Formula, Space group, Method, Remark, Density of states within about 0.2 eV of the Fermi level [states/eV per atom]
Ba2CoPtN, P4/mmm, revTPSS, not the ground state; doubtful, 0.452